r2SCAN molecular dynamics run on pristine Ge(100) in the p(2×2) buckled-dimer reconstruction after an uptake of 3.1 HF nm⁻², recoil ejection of GeF from the surface, kick along the outward normal to the group GeF as a whole, which has 3 Ge-Ge bonds to the surface and whose Ge lies 1.66 Å below the highest atom, 1.28 nm² cell at 0 K, one trajectory after a recoil of 6.811 eV finished: rise of the GeF (at 143.8 fs) = 3.50 Å, rise of the GeF (at 178.3 fs) = 4.01 Å, rise of the GeF (at 215.8 fs) = 4.51 Å